DFT results

r²SCAN predicts that the (110) surface of Ir2Al3 (space group Immm) has a surface energy per unit area of 1.42 J/m^2.
r²SCAN predicts that the (01-18) surface of LiMoN2 (space group R3m) has a surface energy per unit area of 0.92 J/m^2.
r²SCAN predicts that the (130) surface of Ti4GaN2 (space group Cmcm) has a surface energy per unit area of 1.82 J/m^2.
r2SCAN+rVV10 predicts that the (001) facet of AsB$_{7}$F$_{56}$Sn$_{16}$ (space group Cm) has a surface energy per unit area of 0.19 J/m^2.
r²SCAN predicts that the (10$\bar{1}$0) facet of vanadium aluminum carbide V$_{3}$AlC$_{2}$ (space group P6$_{3}$/mmc) has a surface energy per unit area of 2.20 J/m^2.
r2SCAN+rVV10 predicts that the (123) surface of AgCuZnSnTe4 (space group I-4) has a surface energy per unit area of 0.49 J/m^2.
r²SCAN gives the (012) facet of CuGeSi$_{2}$Sr$_{2}$ (space group Fmmm) a surface energy per unit area of 0.92 J/m^2.
r²SCAN predicts that the (023) facet of hafnium titanium nitride HfTi$_{2}$N$_{4}$ (space group Cmcm) has a surface energy per unit area of 1.67 J/m^2.
r²SCAN predicts that the (010) facet of Cu$_{2}$GeTe$_{4}$Tl$_{2}$ (space group Fmm2) (remark: may be polar) has a surface energy per unit area of 0.32 J/m^2.
r2SCAN+rVV10 predicts that the (211) facet of Sc-Ru-Al compound Sc$_{6}$Ru$_{7}$Al$_{16}$ (space group Fm$\bar{3}$m) has a surface energy per unit area of 2.11 J/m^2.
r2SCAN+U gives the (012) facet of BaTi$_{4}$O$_{9}$ (BT4) (space group Pmmn) a surface energy per unit area of 0.84 J/m^2.
RPBE predicts that the (001) facet of copper cadmium indium selenide CuCd$_{2}$InSe$_{4}$ (space group Cm) has a surface energy per unit area of 0.15 J/m^2.
r²SCAN predicts that the (001) facet of AgBa$_{8}$N$_{8}$O$_{16}$Ta$_{7}$ (space group P4mm) has a surface energy per unit area of 1.01 J/m^2.
GGA-PBEsol gives the (111) facet of magnesium chromium tantalum oxide Mg$_{7}$CrTa$_{16}$O$_{48}$ (space group Fmmm) a surface energy per unit area of 1.32 J/m^2.
LDA predicts that the (110) facet of Pr-Sn compound PrSn$_{3}$ (space group Pm$\bar{3}$m) has a surface energy per unit area of 0.77 J/m^2.
r2SCAN+D4 predicts that the (111) facet of Ge$_{3}$Se$_{2}$Te (space group Cm) has a surface energy per unit area of 0.37 J/m^2.
r²SCAN gives the (10$\bar{1}$) facet of F$_{48}$In$_{8}$P$_{7}$Ru (space group P$\bar{1}$) a surface energy per unit area of 0.11 J/m^2.
r²SCAN predicts that the (001) facet of zinc gallium selenide Zn$_{3}$Ga$_{2}$Se$_{6}$ (space group C2) has a surface energy per unit area of 0.49 J/m^2.
r²SCAN predicts that the (0001) surface of Ta5W2 (space group R-3m) has a surface energy per unit area of 3.09 J/m^2.
r²SCAN gives the (10$\bar{2}$) facet of bismuth manganese niobium oxide Bi$_{3}$MnNb$_{12}$O$_{36}$ (space group P1) a surface energy per unit area of 0.66 J/m^2.
r²SCAN predicts that the (100) surface of Mo3PdPtN (space group P213) has a surface energy per unit area of 2.72 J/m^2.
r²SCAN predicts that the (103) surface of Sr2Pd7ZnP3 (space group I-4m2) has a surface energy per unit area of 1.16 J/m^2.
r²SCAN predicts that the (10$\bar{2}$) facet of Ca$_{3}$O$_{9}$Si$_{2}$Sn (space group P2$_{1}$/c) has a surface energy per unit area of 0.96 J/m^2.
r2SCAN+rVV10 gives the (311) surface of ZrPdSn (space group F-43m) (remark: may be polar) a surface energy per unit area of 2.12 J/m^2.
r²SCAN predicts that the (20-1) surface of Sr2Pd2Sb (space group C2/c) has a surface energy per unit area of 0.78 J/m^2.
r2SCAN+rVV10 gives the (101) facet of As$_{3}$Cd$_{2}$PSn$_{2}$ (space group C2) a surface energy per unit area of 0.74 J/m^2.
r²SCAN gives the (101) surface of vysotskite (PdS) (space group P42/m) a surface energy per unit area of 0.94 J/m^2.
r2SCAN+rVV10 gives the (11$\bar{1}$) facet of AsFeTe (space group P2$_{1}$/c) (spin polarization neglected) a surface energy per unit area of 1.38 J/m^2.
When TiO2 (rutile, P42/mnm) is measured, the mean surface energy is 2.2 J/m² (calorimetry). r²SCAN predicts that the (101) facet of ramsdellite-type titanium(IV) oxide has a surface energy per unit area of 0.67 J/m^2.
r²SCAN gives the (110) facet of W-Be compound WBe$_{12}$ (space group I4/mmm) a surface energy per unit area of 2.46 J/m^2.
r2SCAN+rVV10 predicts that the (010) facet of BaMgO$_{6}$Se$_{2}$ (space group P2$_{1}$/c) has a surface energy per unit area of 0.55 J/m^2.
r²SCAN gives the (102) facet of Rb-Au-Sn compound RbAuSn$_{3}$ (space group I4mm) a surface energy per unit area of 0.44 J/m^2.